optB88-vdW//rev-vdW-DF2 predicts that the reaction Al(iPr-amd)Cl* → AlCl* + iPr-amd* on Al/Co-terminated CoAl(110) (iPr-amd: N,N'-diisopropylacetamidinate) (remark: this method puts whole depositions too far uphill; the program warned about an electronic state) has a surface reaction energy ΔE, each adsorbate in its own cell of 0.41 eV.
optB88-vdW//rev-vdW-DF2 predicts that the reaction MoCl* → Mo* + Cl* on Si-terminated Mo5Si3(110) (remark: the same calculation in rev-vdW-DF2 missed its lab check) has a barrier height from the adsorbed reactant to the transition state of 1.47 eV.